Simulation summary

Calculations on CuInTi4Se8 (R3m) with r²SCAN yield a cell volume per atom of 22.2 Å3/atom. With r²SCAN, we obtain for NbCo2Pd (P4/mmm) a Bader volume averaged over Nb sites of 12.4 Å³, a Bader volume averaged over Co sites of 11.9 Å³ and a Bader volume averaged over Pd sites of 15.8 Å³. Calculations on Pd5AgAs (P4/mmm) with r²SCAN yield a reflectivity at 450 nm of 53 %, a reflectivity at 550 nm of 55 %, a reflectivity at 633 nm of 54 % and a reflectivity at 650 nm of 54 %. Calculations on Ba3Yb2MoO9 (P-3m1) with HSE06 yield a calculated smallest direct band-gap energy Eg,dir of 3.06 eV. With r²SCAN+U, we obtain for BaSrVF6 (P-31c) a magnetic moment on the vanadium atom of 2.28 μ_B. With r²SCAN shifted to the HSE06 gap, we obtain for Ba3Yb2O5Cl2 (I4/mmm) a refractive index at 589 nm (E ⊥ c) of 1.78 and an index of refraction for c-polarized light (589 nm) of 1.77. With r²SCAN+rVV10, we obtain for In2Sb2O5Cl2 (P-1) a nearest-neighbour Sb–O distance of 1.94 Å, a nearest-neighbour In–O distance of 2.10 Å and a nearest-neighbour In–Cl distance of 2.53 Å. Calculations on BiNpCl6 (R-3) with r²SCAN+rVV10 yield a magnetization of 0.20 T. With r²SCAN+rVV10, we obtain for Rb2S3 (Cmc21) a Bader volume averaged over Rb sites of 27.8 Å³ and a Bader volume averaged over S sites of 30.6 Å³. Calculations on Mn2CrTaO6 (R3) with r²SCAN+U yield an O 2p orbital occupancy per atom of 5.1 and a barycentre of the filled part of the O 2p band referenced to the valence band edge Ev of -3.64 eV. Calculations on Ag4Al7 (P1) with r²SCAN yield an enthalpy of formation of 0.02 eV atom⁻¹. With r²SCAN+rVV10, we obtain for La4Bi2SbSe (P2/m) a 400–700 nm absorption cross section per volume of a sphere in water in the small-particle limit of 11 μm²/μm³ and a 700–1350 nm absorption cross section per volume of a sphere in water in the small-particle limit of 3.4 μm²/μm³. Calculations on Li3InRh2O6 (C2/m) with r²SCAN yield an energy separation ΔE to the next valence band of 0.01 eV. Calculations on ZrNiPdZn (F-43m) with r²SCAN yield an unscreened Drude ħω_p of 4.97 eV, a lowest bulk plasmon energy of 8.70 eV, an absorptance averaged over the solar spectrum in the opaque limit of 41 %, a visible light transmission (VLT) through a 10 nm film of 30 % and an average imaginary part of the interband relative permittivity (800–2500 nm) of 33. With r²SCAN+rVV10, we obtain for Cu2OsCl6 (R-3) an enthalpy of formation of -0.68 eV atom⁻¹. With r²SCAN+U, we obtain for CaFeTaO5 (C2/c) (remark: elastically unstable) an elastic modulus c46 of 49.6 GPa. With r²SCAN, we obtain for ScRhPdBi (F-43m) a perceptual lightness L* of 73, an a* of -6, a b* of 3 and a CIE 1976 a,b chroma of 6. With r²SCAN, we obtain for Hf2V3P2 (C2/m) a logarithmic volume derivative of the magnetic moment of 12.4 and a bulk modulus of elasticity of 177 GPa. With r²SCAN, we obtain for La2Ir3Ge (R-3m) a Ge 4s orbital occupancy per atom of 1.3, a DOS-weighted average of E − EF over occupied Ge 4s states of -9.59 eV, a Ge 4p orbital occupancy per atom of 2.8 and a DOS-weighted average of E − EF over occupied Ge 4p states of -3.98 eV. With r²SCAN with spin–orbit coupling, we obtain for K2Cd2SeS2 (C2/m) a magnitude of the valence-band spin splitting of 0.00 meV, a valence-band spin-splitting coefficient α of 0.00 eV Å, a spin-splitting energy ΔE (CB) of 0.00 meV and a k-linear conduction-band spin-splitting coefficient of 0.00 eV Å. With r²SCAN, we obtain for NbGa2 (Pnma) a Nb 4d orbital occupancy per atom of 4.5, a DOS-weighted average of E − EF over occupied Nb 4d states of -2.47 eV, a Ga 4s orbital occupancy per atom of 1.0, a DOS-weighted average of E − EF over occupied Ga 4s states of -7.03 eV, a Ga 4p orbital occupancy per atom of 2.0 and a DOS-weighted average of E − EF over occupied Ga 4p states of -3.90 eV. With r²SCAN, we obtain for Ba2CuGa5 (Cmcm) a Fermi-level density of states of 0.39 per eV per atom. Calculations on HfZr8 (P6/mmm) with r²SCAN yield an average partial charge on hafnium by Bader partitioning of 0.36 e and an average partial charge on zirconium by Bader partitioning of -0.05 e. Calculations on Tl3Sr2US6 (C2/m) with r²SCAN+rVV10 yield a largest sphere-integrated spin magnetic moment of 1.22 μ_B.